With DFT (r2SCAN), we obtain for the recoil ejection of SiF from the surface of β-Si3N4(0001) with 6.0 F and 6.0 NH per nm² (kick 25° from the outward normal at a random open azimuth to the group SiF as a whole, which has 3 Si-N bonds to the surface and whose Si lies 1.28 Å below the highest atom, 1.50 nm² cell at 0 K) a mean length of its Si-N bonds to the surface (before the kick) of 1.71 Å, a Si-F bond length within the group (before the kick) of 1.60 Å, a net Bader charge on the group before the kick of 2.27 e, a pre-kick Bader charge of the kicked Si of 3.13 e and an average QTAIM charge of the N atoms directly bonded to it before the impulse of -2.20 e. Calculations on SiHBr(ads) on the mixed Si–Ti termination of C54-TiSi2(131) (unit cell edges a < b < c) with rev-vdW-DF2 (remark: some starts fell apart, so it may be short-lived) yield a net adsorbate charge (Bader partitioning of the electron density) of -0.60 e, a work function shift on adsorption at 1 adsorbate per 1.11 nm² of 0.14 eV and a highest-frequency harmonic mode of the adsorbate of 1498 1/cm. Calculations on fcc Rh Σ3(112)[1-10] symmetrical tilt grain boundary with Cu solute (one solute per 0.71 nm² of boundary area) with RPBE (remark: only its sign in r2SCAN was checked against measurements) yield a Rice-Wang change in work of separation per solute atom, solute left in its as-cleaved position (negative if embrittling) of -0.24 eV. Calculations on a substrate-free alpha-Al2O3 film (R-3c corundum) with (10-10) orientation and 8 layers of cations (indexed on a 4.8 × 4.8 × 13.0 Å cell, 2×1 cell, bare, doped with 1 Y for Al per 123 Å² cell, dopants in the second cation layer) with r2SCAN+rVV10 (remark: not checked against measurements) yield a solution energy (taking up bixbyite Y2O3 and giving off corundum) of -1.147 eV per Y and a change in E_vac(dopant side) − E_vac(far side) due to doping of 0.09 eV.